K7Ba5Cu7O12 (space group Cm), temperature: 450
functional: HSE06
lattice thermal conductivity along the most conductive direction at 450 K from the Boltzmann transport equation with HSE06: 1.09 W/(m K)
Tr(κ_L)/3 of the isotope-pure crystal at 450 K from the phonon Boltzmann equation with HSE06: 1.01 W/(m K)
four-phonon scattering rate normalized to the total rate for heat-carrying phonons at 450 K (BTE at the HSE06 level): 16.1 %
phonon mean free path at which the normalized cumulative κ_L reaches 0.5 (BTE with HSE06, T = 450 K): 32.3 nm
HSE06 lattice thermal conductivity in the a direction at 450 K from the phonon BTE: 1.00 W/(m K)
lattice thermal conductivity κ_b at 450 K from HSE06 BTE calculations: 0.94 W/(m K)